First-principles data

We ran HSE06 on the (101̄0) facet of strontium cadmium oxide Sr₂CdO₃ (P3̄m1) (9.2 Å film) and found that its surface energy is 1.23 J/m^2.

When the point defect V_Fe⁰ in FePt₃ intermetallic (P6₃/mmc) (24-atom cell, Pt-rich) is calculated with r2SCAN, the ΔEf is 0.88 eV.

We ran MACE-MPA-0 (machine-learned potential) on the (010) surface of Ba2SrReO6 (C2/m) (11.9 Å film) and found that its surface energy is 0.72 J/m^2.

We ran PBEsol on the point defect Mg_Zn in V₇Zn intermetallic (R3̄m) (1 in 4) and found that its D(E) averaged from about 0.4 eV below to about 0.4 eV above EF is 1.219 states/eV per atom.

When Sb substituting for Sn (site 2 of 3) in Sn3Ge3Se5Te (P3m1) (1 in 9) is calculated with r2SCAN, the substitution energy E_sub is 1.20 eV.

When the NbSbSi (101) surface (P4/nmm) (6.6 Å film) is calculated with r2SCAN, the mean nearest-neighbor separation is 2.669 Å, the z_max − z_min of the slab's atomic positions is 5.866 Å and the shortest interatomic distance d_min is 2.473 Å.

We ran WC on a (010) thin film of silicon(IV) sulfide (SiS₂) (about 12 Å thick) and found that its calculated band-gap energy is 2.55 eV.

We ran HISS on a neutral Ag vacancy (site 1 of 2) in Ag2CuSiS4 (I-4) (32-atom cell) (remark: doubtful: the average over energy may be far from the value at the Fermi level itself, and can even change the other way) and found that its D(E) averaged from about 0.4 eV below to about 0.4 eV above EF is 0.515 states/eV per atom.

When dititanium carbide (Ti₂C) (I4₁/amd) is calculated with MVS, the D(E) averaged from about 0.4 eV below to about 0.4 eV above EF is 0.473 states/eV per atom.

When the CdS₃Se₂Zn₄ (100) surface (I4̄m2) (3.9 Å film) is calculated with PBEsol, the E_vac − E_CBM is 3.43 eV.

We ran HSE06 on the point defect V_Si⁰ in iridium palladium silicide Ir₂PdSi₂ (P4/mbm) (40-atom cell) and found that its D(E) averaged from about 0.4 eV below to about 0.4 eV above EF is 0.286 states/eV per atom.

When the (100) facet of Ti₂Ta₅ intermetallic (I4/mmm) (8.2 Å film) is calculated with HSE06 (remark: doubtful: it includes the strain energy of another functional's geometry), the surface energy is 2.27 J/m^2.